{"compound": "Ba6IrPtAu2", "space_group": "R3", "method": "r2SCAN", "states at the Fermi level per eV per atom of its element (Ba 5d)": 0.66, "states at the Fermi level per eV per atom of its element (Ir 5d)": 0.19, "states at the Fermi level per eV per atom of its element (Pt 5d)": 0.077, "states at the Fermi level per eV per atom of its element (Au 5d)": 0.025}
{"compound": "Sr2Cu4Ga3Ge", "space_group": "P-4m2, no. 115", "method": "r2SCAN", "states at the Fermi level per eV per atom of its element (Sr 4d)": 0.46, "states at the Fermi level per eV per atom of its element (Cu 3d)": 0.12, "states at the Fermi level per eV per atom of its element (Ga 4s)": 0.060, "states at the Fermi level per eV per atom of its element (Ga 4p)": 0.59, "states at the Fermi level per eV per atom of its element (Ge 4s)": 0.051, "states at the Fermi level per eV per atom of its element (Ge 4p)": 0.35}
{"compound": "GeAs", "space_group": "R3m", "method": "r²SCAN+rVV10", "states at the Fermi level per eV per atom of its element (Ge 4s)": 0.009, "states at the Fermi level per eV per atom of its element (Ge 4p)": 0.008, "states at the Fermi level per eV per atom of its element (As 4s)": 0.003, "states at the Fermi level per eV per atom of its element (As 4p)": 0.023}
{"compound": "La2MgAg3Ga4", "space_group": "P-4m2, no. 115", "method": "r2SCAN", "states at the Fermi level per eV per atom of its element (La 5d)": 0.89, "states at the Fermi level per eV per atom of its element (La 4f)": 0.094, "states at the Fermi level per eV per atom of its element (Ag 4d)": 0.085, "states at the Fermi level per eV per atom of its element (Ga 4s)": 0.039, "states at the Fermi level per eV per atom of its element (Ga 4p)": 0.55}